Computed values

At the rev-vdW-DF2 level, Tl₃AgAl₂F₁₀ (space group Pmm2) shows a formation energy of -2.56 eV per atom.